DFT results

Q: What does DFT-r2SCAN give for a Ga atom (bonded to 4 O; 3.23 Å from the defect) at interstitial H (charge -1; as a hydroxyl; nearest metals Ga at 2.4 Å, Ga at 2.5 Å, Ga at 2.5 Å, In at 2.9 Å and Ga at 3.2 Å) in indium gallium oxide (amorphous, 1 In per 2 Ga) (remark: not checked against measurements; a learned potential made the glass; metals trap two of the electrons, and in HSE06 such forms are almost never as stable as charge +1; without the cell's charged background, about 0.2 eV higher per unit of positive charge; with the core hole its sign may differ)?
A: The Ga 1s binding energy shift without final-state effects, relative to the Ga average in the defect-free film is -0.38 eV and the initial-state Ga 1s core-level binding energy shift relative to the same atom in the defect-free structure is -0.29 eV.

Q: What does DFT-r2SCAN give for a Ga atom (bonded to 4 O; 3.83 Å from the defect) at interstitial H (charge -1; as H on metal; nearest metals In at 1.8 Å, In at 2.7 Å, Zn at 2.8 Å, Zn at 2.9 Å and Zn at 3.5 Å) in amorphous indium gallium zinc oxide with an atomic ratio of In:Ga:Zn = 2:1:1 (remark: not checked against measurements; a learned potential made the glass; usually not the lowest form at this charge; without the cell's charged background, about 0.2 eV higher per unit of positive charge; with the core hole its sign may differ)?
A: The Ga 1s binding energy shift without final-state effects, relative to the Ga average in the defect-free film is -0.03 eV and the initial-state Ga 1s core-level binding energy shift relative to the same atom in the defect-free structure is 0.09 eV.

Q: What does DFT-r2SCAN give for a Ga atom (bonded to 5 O; 3.92 Å from the defect) at an O vacancy (charge 0; the missing O was bonded to 1 In and 2 Ga; nearest metals In at 1.4 Å, Ga at 1.5 Å, Ga at 2.5 Å, In at 3.4 Å and Ga at 3.6 Å) in indium gallium oxide (amorphous, 1 In per 5 Ga) (remark: not checked against measurements; a learned potential made the glass; with the core hole its sign may differ)?
A: The Ga 1s binding energy shift without final-state effects, relative to the Ga average in the defect-free film is 0.35 eV and the initial-state Ga 1s core-level binding energy shift relative to the same atom in the defect-free structure is -0.13 eV.

Task: estimate the DFT-r2SCAN result for a Ga atom (bonded to 4 O; 3.95 Å from the defect) at an O vacancy (charge +2; the missing O was bonded to 4 Ga; nearest metals Ga at 2.1 Å, Ga at 2.2 Å, Ga at 2.3 Å, Ga at 2.5 Å and Ga at 3.4 Å) in glassy Ga₂O₃ (remark: not checked against measurements; a learned potential made the glass; without the cell's charged background, about 0.2 eV higher per unit of positive charge; with the core hole its sign may differ).
Answer: Ga 1s binding energy shift without final-state effects, relative to the Ga average in the defect-free film 0.57 eV and initial-state Ga 1s core-level binding energy shift relative to the same atom in the defect-free structure 0.19 eV

Q: What does DFT-r2SCAN give for a Ga atom (bonded to 4 O; 3.84 Å from the defect) at interstitial H (charge +1; as a hydroxyl; nearest metals Ga at 2.4 Å, Zn at 2.6 Å, Ga at 3.2 Å, Zn at 3.4 Å and Zn at 3.6 Å) in gallium zinc oxide (amorphous, 1 Ga per 1 Zn) (remark: not checked against measurements; a learned potential made the glass; includes a lasting rearrangement of the glass; without the cell's charged background, about 0.2 eV higher per unit of positive charge; with the core hole its sign may differ)?
A: The Ga 1s binding energy shift without final-state effects, relative to the Ga average in the defect-free film is -0.19 eV and the initial-state Ga 1s core-level binding energy shift relative to the same atom in the defect-free structure is 0.07 eV.

Q: What does DFT-r2SCAN give for a Ga atom (neighbours O at 1.83, 1.90 and 1.92 Å; H at 1.59 Å; nearest metal In at 3.18 Å; 1.59 Å from the defect) at an O vacancy holding two H (charge +2; as one H on metal and a hydroxyl; the missing O was bonded to 1 In and 2 Ga; nearest metals Ga at 2.0 Å, Ga at 2.1 Å, In at 2.4 Å, In at 3.0 Å and Ga at 3.7 Å) in amorphous In-Ga oxide (In:Ga = 2:1) (remark: not checked against measurements; a learned potential made the glass; without the cell's charged background, about 0.2 eV higher per unit of positive charge; with the core hole its sign may differ)?
A: The Ga 1s binding energy shift without final-state effects, relative to the Ga average in the defect-free film is 0.41 eV and the initial-state Ga 1s core-level binding energy shift relative to the same atom in the defect-free structure is 0.23 eV.

Q: What does DFT-r2SCAN give for a Ga atom (bonded to 5 O; to 4 O without the defect; 3.01 Å from the defect) at an O vacancy (charge +2; the missing O was bonded to 2 In, 1 Ga and 1 Zn; nearest metals Ga at 2.1 Å, Zn at 2.4 Å, In at 2.4 Å, In at 2.7 Å and Ga at 3.0 Å) in amorphous In-Ga-Zn oxide (In:Ga:Zn = 2:1:2) (remark: not checked against measurements; a learned potential made the glass; includes a lasting rearrangement of the glass; without the cell's charged background, about 0.2 eV higher per unit of positive charge; with the core hole its sign may differ)?
A: The Ga 1s binding energy shift without final-state effects, relative to the Ga average in the defect-free film is 0.15 eV and the initial-state Ga 1s core-level binding energy shift relative to the same atom in the defect-free structure is 0.02 eV.

Task: estimate the DFT-r2SCAN result for a Ga atom (bonded to 4 O; 3.93 Å from the defect) at an O vacancy (charge +2; the missing O was bonded to 2 Ga and 1 Zn; nearest metals Ga at 1.9 Å, Zn at 2.1 Å, Ga at 2.6 Å, Ga at 3.4 Å and Ga at 3.4 Å) in amorphous In-Ga-Zn oxide (In:Ga:Zn = 1:4:1) (remark: not checked against measurements; a learned potential made the glass; includes a lasting rearrangement of the glass; without the cell's charged background, about 0.2 eV higher per unit of positive charge; with the core hole its sign may differ).
Answer: Ga 1s binding energy shift without final-state effects, relative to the Ga average in the defect-free film 0.01 eV and initial-state Ga 1s core-level binding energy shift relative to the same atom in the defect-free structure -0.14 eV

Task: estimate the DFT-r2SCAN result for a Ga atom (bonded to 4 O; 3.08 Å from the defect) at an O vacancy holding two H (charge +2; as one H on metal and a hydroxyl; the missing O was bonded to 3 Ga; nearest metals Ga at 1.9 Å, Ga at 2.0 Å, Ga at 2.1 Å, Zn at 3.0 Å and Ga at 3.1 Å) in amorphous Ga-Zn oxide (Ga:Zn = 5:1) (remark: not checked against measurements; a learned potential made the glass; without the cell's charged background, about 0.2 eV higher per unit of positive charge; with the core hole its sign may differ).
Answer: Ga 1s binding energy shift without final-state effects, relative to the Ga average in the defect-free film 0.23 eV and initial-state Ga 1s core-level binding energy shift relative to the same atom in the defect-free structure 0.08 eV

Task: estimate the DFT-r2SCAN result for a Ga atom (bonded to 4 O; 2.51 Å from the defect) at interstitial H (charge +1; as a hydroxyl; nearest metals Zn at 2.4 Å, Ga at 2.5 Å, Ga at 2.8 Å, Ga at 2.8 Å and Ga at 2.9 Å) in amorphous Ga-Zn oxide (Ga:Zn = 2:1) (remark: not checked against measurements; a learned potential made the glass; includes a lasting rearrangement of the glass; without the cell's charged background, about 0.2 eV higher per unit of positive charge; with the core hole its sign may differ).
Answer: Ga 1s binding energy shift without final-state effects, relative to the Ga average in the defect-free film 0.26 eV and initial-state Ga 1s core-level binding energy shift relative to the same atom in the defect-free structure 0.30 eV

Task: estimate the DFT-r2SCAN result for a Ga atom (bonded to 4 O; 3.94 Å from the defect) at interstitial H (charge -1; as H on metal; nearest metals Zn at 1.7 Å, Zn at 1.9 Å, Zn at 2.5 Å, Zn at 2.8 Å and Zn at 3.1 Å) in amorphous indium gallium zinc oxide with an atomic ratio of In:Ga:Zn = 2:1:3 (remark: not checked against measurements; a learned potential made the glass; usually not the lowest form at this charge; includes a lasting rearrangement of the glass; without the cell's charged background, about 0.2 eV higher per unit of positive charge; with the core hole its sign may differ).
Answer: Ga 1s binding energy shift without final-state effects, relative to the Ga average in the defect-free film -0.25 eV and initial-state Ga 1s core-level binding energy shift relative to the same atom in the defect-free structure -0.05 eV

Q: What does DFT-r2SCAN give for a Ga atom (bonded to 5 O; 2.65 Å from the defect) at interstitial H (charge -1; as a hydroxyl; nearest metals Ga at 2.3 Å, Ga at 2.6 Å, In at 2.6 Å, Ga at 2.6 Å and In at 2.7 Å) in indium gallium oxide (amorphous, 1 In per 1 Ga) (remark: not checked against measurements; a learned potential made the glass; metals trap two of the electrons, and in HSE06 such forms are almost never as stable as charge +1; includes a lasting rearrangement of the glass; without the cell's charged background, about 0.2 eV higher per unit of positive charge; with the core hole its sign may differ)?
A: The Ga 1s binding energy shift without final-state effects, relative to the Ga average in the defect-free film is 0.30 eV and the initial-state Ga 1s core-level binding energy shift relative to the same atom in the defect-free structure is 0.15 eV.

Task: estimate the DFT-r2SCAN result for a Ga atom (bonded to 4 O; 3.65 Å from the defect) at interstitial H (charge -1; as a hydroxyl; nearest metals Zn at 2.7 Å, Ga at 2.7 Å, Ga at 2.9 Å, In at 2.9 Å and Ga at 3.2 Å) in amorphous In-Ga-Zn oxide (In:Ga:Zn = 1:3:2) (remark: not checked against measurements; a learned potential made the glass; metals trap two of the electrons, and in HSE06 such forms are almost never as stable as charge +1; without the cell's charged background, about 0.2 eV higher per unit of positive charge; with the core hole its sign may differ).
Answer: Ga 1s binding energy shift without final-state effects, relative to the Ga average in the defect-free film 0.67 eV and initial-state Ga 1s core-level binding energy shift relative to the same atom in the defect-free structure 0.08 eV

Task: estimate the DFT-r2SCAN result for a Ga atom (bonded to 5 O; 3.44 Å from the defect) at an O vacancy holding one H (charge -1; as H on metal; the missing O was bonded to 1 In, 1 Ga and 2 Zn; nearest metals Zn at 1.9 Å, Zn at 2.0 Å, Ga at 2.0 Å, In at 2.2 Å and Zn at 2.8 Å) in amorphous indium gallium zinc oxide with an atomic ratio of In:Ga:Zn = 1:3:6 (remark: not checked against measurements; a learned potential made the glass; it may ionize in a larger cell; metals trap two of the electrons, and in HSE06 such forms are almost never as stable as charge +1; without the cell's charged background, about 0.2 eV higher per unit of positive charge; with the core hole its sign may differ).
Answer: Ga 1s binding energy shift without final-state effects, relative to the Ga average in the defect-free film -0.08 eV and initial-state Ga 1s core-level binding energy shift relative to the same atom in the defect-free structure 0.01 eV

Q: What does DFT-r2SCAN give for a Ga atom (bonded to 5 O; 3.49 Å from the defect) at interstitial H (charge +1; as a hydroxyl; nearest metals Zn at 2.4 Å, Ga at 2.5 Å, In at 2.7 Å, Zn at 2.8 Å and Zn at 2.9 Å) in amorphous indium gallium zinc oxide with an atomic ratio of In:Ga:Zn = 1:2:1 (remark: not checked against measurements; a learned potential made the glass; without the cell's charged background, about 0.2 eV higher per unit of positive charge; with the core hole its sign may differ)?
A: The Ga 1s binding energy shift without final-state effects, relative to the Ga average in the defect-free film is 0.11 eV and the initial-state Ga 1s core-level binding energy shift relative to the same atom in the defect-free structure is 0.13 eV.

Q: What does DFT-r2SCAN give for a Ga atom (bonded to 4 O; to 5 O without the defect; 2.16 Å from the defect) at an O vacancy (charge 0; the missing O was bonded to 2 In and 1 Ga; nearest metals In at 1.5 Å, In at 1.8 Å, Ga at 2.2 Å, In at 3.6 Å and Ga at 3.7 Å) in amorphous indium gallium zinc oxide with an atomic ratio of In:Ga:Zn = 3:2:1 (remark: not checked against measurements; a learned potential made the glass; the structure isn't a minimum in HSE06; with the core hole its sign may differ)?
A: The Ga 1s binding energy shift without final-state effects, relative to the Ga average in the defect-free film is 0.27 eV and the initial-state Ga 1s core-level binding energy shift relative to the same atom in the defect-free structure is 0.71 eV.

Task: estimate the DFT-r2SCAN result for a Ga atom (bonded to 4 O; to 5 O without the defect; 3.77 Å from the defect) at an O vacancy with one H 2.7 Å away (charge -1; as H on metal; the missing O was bonded to 1 In and 3 Zn; the metals nearest to the vacant site are In at 1.4 Å, Zn at 2.2 Å, Zn at 2.4 Å, Zn at 3.0 Å and In at 3.2 Å) in glassy InGaZnO₄ (remark: not checked against measurements; a learned potential made the glass; metals trap two of the electrons, and in HSE06 such forms are almost never as stable as charge +1; includes a lasting rearrangement of the glass; without the cell's charged background, about 0.2 eV higher per unit of positive charge; with the core hole its sign may differ).
Answer: Ga 1s binding energy shift without final-state effects, relative to the Ga average in the defect-free film 0.53 eV and initial-state Ga 1s core-level binding energy shift relative to the same atom in the defect-free structure 0.13 eV

Task: estimate the DFT-r2SCAN result for a Ga atom (bonded to 4 O; 3.89 Å from the defect) at interstitial H (charge -1; as H on metal; nearest metals Zn at 1.7 Å, Zn at 1.8 Å, Zn at 1.9 Å, Zn at 2.6 Å and Zn at 3.3 Å) in gallium zinc oxide (amorphous, 1 Ga per 2 Zn) (remark: not checked against measurements; a learned potential made the glass; usually not the lowest form at this charge; without the cell's charged background, about 0.2 eV higher per unit of positive charge; with the core hole its sign may differ).
Answer: Ga 1s binding energy shift without final-state effects, relative to the Ga average in the defect-free film 0.26 eV and initial-state Ga 1s core-level binding energy shift relative to the same atom in the defect-free structure -0.17 eV

Q: What does DFT-r2SCAN give for a Ga atom (bonded to 4 O; 3.50 Å from the defect) at an O vacancy (charge 0; the missing O was bonded to 2 In, 1 Ga and 1 Zn; nearest metals In at 1.9 Å, Ga at 2.2 Å, Zn at 2.4 Å, In at 2.8 Å and Ga at 3.5 Å) in amorphous indium gallium zinc oxide with an atomic ratio of In:Ga:Zn = 2:3:1 (remark: not checked against measurements; a learned potential made the glass; with the core hole its sign may differ)?
A: The Ga 1s binding energy shift without final-state effects, relative to the Ga average in the defect-free film is 0.13 eV and the initial-state Ga 1s core-level binding energy shift relative to the same atom in the defect-free structure is 0.11 eV.

Task: estimate the DFT-r2SCAN result for a Ga atom (bonded to 5 O; 3.29 Å from the defect) at an O vacancy with one H 3.3 Å away (charge -1; as H on metal; the missing O was bonded to 3 In and 1 Zn; the metals nearest to the vacant site are In at 1.7 Å, In at 2.1 Å, In at 2.5 Å, In at 2.7 Å and Zn at 3.7 Å) in amorphous indium gallium zinc oxide with an atomic ratio of In:Ga:Zn = 3:1:2 (remark: not checked against measurements; a learned potential made the glass; it may ionize in a larger cell; metals trap two of the electrons, and in HSE06 such forms are almost never as stable as charge +1; without the cell's charged background, about 0.2 eV higher per unit of positive charge; with the core hole its sign may differ).
Answer: Ga 1s binding energy shift without final-state effects, relative to the Ga average in the defect-free film -0.31 eV and initial-state Ga 1s core-level binding energy shift relative to the same atom in the defect-free structure 0.02 eV

Q: What does DFT-r2SCAN give for a Ga atom (bonded to 4 O; 3.57 Å from the defect) at an O vacancy (charge +2; the missing O was bonded to 4 Zn; nearest metals Zn at 2.0 Å, Zn at 2.2 Å, Zn at 2.6 Å, Zn at 2.9 Å and Zn at 3.3 Å) in gallium zinc oxide (amorphous, 1 Ga per 5 Zn) (remark: not checked against measurements; a learned potential made the glass; without the cell's charged background, about 0.2 eV higher per unit of positive charge; with the core hole its sign may differ)?
A: The Ga 1s binding energy shift without final-state effects, relative to the Ga average in the defect-free film is 0.07 eV and the initial-state Ga 1s core-level binding energy shift relative to the same atom in the defect-free structure is 0.31 eV.